compound	space group	system	method	result
HfZrO4	Cmmm, #65	Pd substituting for Hf (Pd_Hf)	r2SCAN	shortest Pd–O separation, defect charge -2 2.16 angstrom; off-center distance of the Pd dopant, charge state -2 0.00 angstrom; shortest Pd–O separation, defect charge -3 2.17 angstrom; off-center distance of the Pd dopant, charge state -3 0.00 angstrom; shortest Pd–O separation, defect charge -4 2.01 angstrom; off-center distance of the Pd dopant, charge state -4 1.20 angstrom
anatase TiO2	I41/amd, #141	Pd substituting for Ti (Pd_Ti)	DD-RSH-CAM	shortest Pd–O separation, defect charge +2 1.91 angstrom; off-center distance of the Pd dopant, charge state +2 0.05 angstrom; shortest Pd–O separation, defect charge +1 1.93 angstrom; off-center distance of the Pd dopant, charge state +1 0.02 angstrom; shortest Pd–O separation, defect charge 0 1.96 angstrom; off-center distance of the Pd dopant, charge state 0 0.00 angstrom